Calculated properties

Bi7S48Sb24W (Cm, #8) / r2SCAN+rVV10 / formation energy: -0.3 eV per atom
yttrium carbide Y3C2 (P-3m1, #164) / r2SCAN+rVV10 / formation energy: -0.4 eV per atom
Fe-Zn compound Fe2Zn (P-3m1, #164) / r²SCAN / formation energy: 0.1 eV per atom
manganese tin oxide MnSn2O6 (P4_2/mnm, #136) / r2SCAN+U / formation energy: -1.9 eV per atom
Nb-Al compound Nb5Al3 (I4/mcm, #140) / r²SCAN / formation energy: -0.3 eV per atom
calcium palladium antimonide Ca3PdSb2 (Pnma, #62) / r2SCAN+rVV10 / formation energy: -1.1 eV per atom
La-Ag-Ga compound LaAg4Ga2 (Cmmm, #65) / r²SCAN / formation energy: -0.3 eV per atom
ruthenium silicide Ru5Si3 (Pbam, #55) / PBEsol / formation energy: -0.5 eV per atom
iron ruthenium phosphide Fe15RuP64 (C2, #5) / r²SCAN / formation energy: -0.3 eV per atom
HfO12P4 (Pbcn, #60) / r²SCAN / formation energy: -2.5 eV per atom
As16In8Mg4ReSn3 (I-4m2, #119) / r2SCAN+rVV10 / formation energy: -0.3 eV per atom
Zn2Ge3O8 (P4332) / r²SCAN / formation energy: -1.8 eV per atom
Cd8GaGe2NbP16Sn4 (I-4, #82), spin-paired calculation / r2SCANh / formation energy: -0.2 eV per atom
indium chromium sulfide InCr4S8 (F-43m, #216) / r²SCAN / formation energy: -0.9 eV per atom
dolomite-type B2MgO6Sn / r²SCAN / formation energy: -2.5 eV per atom
Pd-Au-Bi compound Pd2AuBi (P4/mmm, #123) / r2SCAN+rVV10 / formation energy: -0.1 eV per atom
Zr20Si16C (P1), no spin / r²SCAN / formation energy: -0.9 eV per atom
La2TeI2 (P-3m1) / r2SCAN+rVV10 / formation energy: -1.7 eV per atom
rhombohedral NaNbO3 (R3c, #161) / r2SCAN+rVV10 / formation energy: -2.8 eV per atom [experiment: NaNbO3 (orthorhombic, Pbcm): formation enthalpy -1287 kJ/mol (298 K)]
SrRhPb (Pnma) / r²SCAN / formation energy: -0.5 eV per atom
Ge2Se3 (R-3m, #166) / optB86b-vdW / formation energy: -0.2 eV per atom
barium gallium oxide Ba5Ga6O14 (Cmc2_1, #36) / r2SCANh / formation energy: -2.5 eV per atom
foordite (Nb2O6Sn) / r2SCAN+rVV10 / formation energy: -2.6 eV per atom
Ti2Si2O7 (C2/m) / r²SCAN / formation energy: -3.0 eV per atom